According to PBEsol, rutile-structured TiO₂ with Ti-site co-substitution of 1 Y and 1 P per 8-f.u. supercell (energetically most favorable arrangement found, stress-free (P1), referred to the ideal rutile cell with a ≤ b) (remark: not checked against measurements; the cell is polar, so this may be a frozen ferroelectric's response; undoped rutile TiO2 comes out much too soft; includes local shifts around the defects) has an ionic polarization from formal charges of 33.1 μC/cm². At the PBEsol level, TiO₂:Ga (rutile, 2 Ga_Ti + 1 V_O in 8 f.u.) ((001) film, 0% biaxial misfit strain, most stable of the configurations tested, P1 phase, ideal rutile frame with a ≤ b) (remark: not checked against measurements; functionals disagree on whether it's polar; the cell is polar, so this may be a frozen ferroelectric's response; undoped rutile TiO2 comes out much too soft; includes local shifts around the defects) shows an ionic polarization from formal charges of 12.9 μC/cm². At the PBEsol level, the 16-formula-unit anatase TiO₂ cell containing 1 Sr_Ti and 1 oxygen vacancy (V_O) (minimum-energy configuration among those sampled, fully optimized, Pm symmetry, axes as in undistorted anatase, ordered a ≤ b) (remark: not checked against measurements; the cell is polar, so this may be a frozen ferroelectric's response; includes local shifts around the defects) shows an ionic polarization from formal charges of 6.7 μC/cm². At the r2SCAN+rVV10 level, the perovskite phase of KTaO₃ (Amm2 phase, (001) film biaxially strained by +1%, pseudocubic setting with a ≤ b) (remark: not checked against measurements; the cell is polar, so this may be a frozen ferroelectric's response; the soft mode is very sensitive to the pseudopotentials) shows an ionic polarization from formal charges of 11.3 μC/cm². According to LDA, perovskite SrTiO3 with 1 Ge for Ti in 8 formula units (stress-free, space group R-3, pseudocubic axes a ≤ b ≤ c) (remark: not checked against measurements; functionals disagree on whether it's polar; its symmetry isn't settled; omits the quantum motion that keeps real SrTiO3 non-polar; includes local shifts around the defects) has an ionic polarization from formal charges of 0.0 μC/cm². According to PBEsol, TiO₂:Al (rutile, 2 Al_Ti + 1 V_O in 8 f.u.) (most stable candidate in the search, (101) layer of P1 symmetry locked in plane to the SnO₂ lattice, rutile prototype axes) (remark: not checked against measurements; the cell is polar, so this may be a frozen ferroelectric's response; undoped rutile TiO2 comes out much too soft; includes local shifts around the defects) has an ionic polarization from formal charges of 23.8 μC/cm². According to LDA, the perovskite phase of KNbO₃ ((001)-oriented film under -2% biaxial strain, space group P4mm, pseudocubic setting with a ≤ b) (remark: not checked against measurements; the cell is polar, so this may be a frozen ferroelectric's response) has an ionic polarization from formal charges of 27.2 μC/cm². According to r2SCAN+rVV10, SrTiO₃ (perovskite, 8 f.u. cell, 1 La in place of Sr, 1 N in place of O) (most stable configuration found, fully relaxed, P1 symmetry, pseudocubic a ≤ b ≤ c) (remark: not checked against measurements; functionals disagree on whether it's polar; the cell is polar, so this may be a frozen ferroelectric's response; omits the quantum motion that keeps real SrTiO3 non-polar; includes local shifts around the defects) has an ionic polarization from formal charges of 7.1 μC/cm². According to r2SCAN+rVV10, perovskite SrTiO₃ with 1 Y_Ti and 1 Nb_Ti substitutions in 4 formula units (most stable configuration found, fully relaxed, P1 symmetry, pseudocubic a ≤ b ≤ c) (remark: not checked against measurements; the cell is polar, so this may be a frozen ferroelectric's response; omits the quantum motion that keeps real SrTiO3 non-polar; includes local shifts around the defects) has an ionic polarization from formal charges of 20.2 μC/cm². At the PBEsol level, perovskite SrTiO3 with 3 Ba for Sr in 4 formula units (lowest arrangement found, (001) film at +2% biaxial strain, space group Pmm2, pseudocubic axes a ≤ b) (remark: not checked against measurements; for one orientation of the dopants; the cell is polar, so this may be a frozen ferroelectric's response; omits the quantum motion that keeps real SrTiO3 non-polar; includes local shifts around the defects) shows an ionic polarization from formal charges of 28.4 μC/cm². At the LDA level, CaTiO₃ (perovskite, 8 f.u. cell, 2 Sn in place of Ti) (one special quasirandom structure, stress-free, space group P21, pseudo-cubic axes ordered a ≤ b ≤ c) (remark: not checked against measurements; the cell is polar, so this may be a frozen ferroelectric's response; includes local shifts around the defects) shows an ionic polarization from formal charges of 1.2 μC/cm². According to LDA, Y/Mo co-substituted anatase TiO₂ with 2 Y and 1 Mo on the Ti sublattice per 8 f.u. (most stable of the configurations tested, unstressed, P1 space group, axes in the ideal anatase setting with a ≤ b) (remark: not checked against measurements; the anatase cell is partly reconstructed; the cell is polar, so this may be a frozen ferroelectric's response; includes local shifts around the defects) has an ionic polarization from formal charges of 10.8 μC/cm².